InP (F-43m) with a substitutional antimony concentration of 1.2×10²¹ cm⁻³ (6.25% of the phosphorus sublattice), non-SOC calculation, ordered array of charge-neutral dopants, undoped r2SCAN+rVV10 cell parameters
functional: LAK on r²SCAN geometries
remark: not checked against measurements
energy shift upon doping of the lowest component of the split valence band maximum: -0.705 eV
spectral weight of the lowest sublevel of the split valence band edge: 8 %
Ev(doped) − Ev(undoped) for the second-lowest sublevel of the split edge: 0.139 eV
VBM spectral weight (second split component from the bottom): 91 %